DFT results

## PuSnBr6 in C2/m
HSE06 results
computed band gap energy Eg of the free-standing monolayer: 0.48 eV

## SmYGeI2 in P3m1
HSE06 results
remark: 4f levels left out
computed band gap energy Eg of the free-standing monolayer: 0.56 eV

## LiCSO3F3 in P21/c
HSE06 results
computed band gap energy Eg of the free-standing monolayer: 8.49 eV

## ordered MnSe1.5S0.5 in Pm
HSE06 results
computed band gap energy Eg of the free-standing monolayer: 0.06 eV